Computed values

[PBE0-D3(BJ) on r2SCAN+rVV10 geometries] densified amorphous SiO2, one HCl molecule (remark: not checked against measurements; the glass is a bond-switching model; for the intact gas, which may also react with the glass; in some cells the top is approximate, as no saddle converged): energy barrier for permeation from the gas phase to the highest saddle point on the most favourable path through the glass, median across 5 simulation cells = 2.23 eV, overall diffusion barrier along the optimal minimum-energy path (MEP) through the glass, referenced to the lowest-energy site (5-cell median) = 2.21 eV